DFT results

HSE06 run on diamond cubic elemental silicon, Au on a lattice site next to S on a lattice site, charge q = +1, electron spin 1, symmetry ≈ C_3v (remark: the ground state is unsure) finished: net spin on all the Au atoms = 0.38 electrons, net spin on all the S atoms = 0.02 electrons, net spin on all the Si atoms = 1.60 electrons
HSE06 run on C [Fd-3m], Au on C's site, charge 0, spin 3/2, about Td symmetry finished: net spin on all the Au atoms = 0.64 electrons, net spin on all the C atoms = 2.36 electrons
DD-PBE0 on HSE06 geometries run on 3C-SiC [F-43m], Au on Si's site, 3C polytype, charge +1, spin 1, about C1 symmetry (remark: the ground state is unsure) finished: net spin on all the Au atoms = 0.36 electrons, net spin on all the C atoms = 1.46 electrons, net spin on all the Si atoms = 0.18 electrons